Simulation summary

r2SCAN predicts that the (150) Fe3Al2Si4 surface [#63] (nonmagnetic calculation) has a workfunction of 4.76 eV.

r2SCAN predicts that the (211) surface of FeB-type LaSi [Pnma] has a workfunction of 2.85 eV.

r2SCAN predicts that the (11-3) Sc2Ti2N3 surface [#12] has a workfunction of 2.91 eV.

r2SCAN predicts that the (001) NbW4 surface [#12] has a workfunction of 3.92 eV.

r2SCAN predicts that the (001) Lu3Pd2Ga9 surface [#71] has a workfunction of 3.76 eV.

r2SCAN predicts that the (116) Au7CdAl2 surface [#139] has a workfunction of 4.74 eV.

r2SCAN predicts that the (411) Zr5Hg3 surface [#140] has a workfunction of 3.87 eV.

RPBE predicts that the (113) surface of ZrCu6Si2 [P4/mmm] has a workfunction of 4.33 eV.